DFT results

## Co3 N1 Ni1 (#221)
r²SCAN results
closest Co–N contact distance: 1.85 Å
closest Co–Ni contact distance: 2.62 Å

## Ce2 N3 Y1 (#71)
r²SCAN results
closest Y–N contact distance: 2.49 Å
closest Ce–N contact distance: 2.51 Å

## La4 Si7 (#20)
r²SCAN results
Si–Si nearest-neighbor distance: 2.35 Å
closest La–Si contact distance: 3.11 Å

## PbN2Br2 (C2/m)
r2SCAN+rVV10 results
N–N nearest-neighbor distance: 1.09 Å
closest Pb–Br contact distance: 3.04 Å

## Bi2 Cs3 Np1 S6 (#12)
r2SCAN+rVV10 results
closest Np–S contact distance: 2.84 Å
closest Bi–S contact distance: 2.86 Å
closest Cs–S contact distance: 3.46 Å

## Cu1 Ga3 Ir4 Y2 (#115)
r²SCAN results
closest Ir–Ga contact distance: 2.42 Å
closest Ir–Cu contact distance: 2.50 Å
closest Y–Ir contact distance: 3.12 Å

## Bi3 Ir2 Mg8 (#65)
r²SCAN results
closest Mg–Ir contact distance: 2.67 Å
Mg–Mg nearest-neighbor distance: 2.70 Å
closest Mg–Bi contact distance: 2.92 Å

## Cr2 Fr1 O8 Sc1 (#147)
r2SCAN+U results
closest Cr–O contact distance: 1.60 Å
closest Sc–O contact distance: 2.09 Å
closest Fr–O contact distance: 3.31 Å